Calculated properties

| Formula | Case | Method | Remark | Closest Si(ads)–Ni(surf) contact [Å] | Closest H(ads)–Ni(surf) contact [Å] | Maximum Si–H bond distance in the adsorbate [Å] | Intramolecular Si–Cl bond length of the adsorbed species [Å] |
|---|---|---|---|---|---|---|---|
| SiH2Cl adsorbate on delta-Ni2Si(100) indexed with b < a < c, Ni termination, precovered with CO at 5.7 nm⁻² | 1.05 nm² cell | rev-vdW-DF2 | the layer rearranges into a higher form than its reference, and a lower one may exist | 2.27 | 1.60 | 1.69 | 2.08 |